Computed values

| formula | space group | case | theory | result | measured |
|---|---|---|---|---|---|
| Al1 B3 P4 | P-43m, no. 215 | - | PET-OMat-S (machine-learned potential) | orientation-averaged phonon thermal conductivity at 300 K 85.69 W/(m K); κl,avg (300 K, no isotope scattering) 87.33 W/(m K) | - |
| cubic barium fluoride | - | -1% isotropic strain within the (111) plane | PET-OMat-S (machine-learned potential) | orientation-averaged phonon thermal conductivity at 300 K 5.817 W/(m K); in-plane (⊥ c) lattice thermal conductivity at 300 K 5.939 W/(m K); c-axis lattice thermal conductivity at 300 K 5.573 W/(m K); κl,avg (300 K, no isotope scattering) 5.830 W/(m K) | unstrained BaF2 (Fm-3m): thermal conductivity 11 W/(m K) (single crystal, 300 K), thermal conductivity 0.109 W/(cm K) (single crystal, 305 K); unstrained BaF2 (fluorite, Fm-3m): thermal conductivity 12 W/(m K) (300 K) |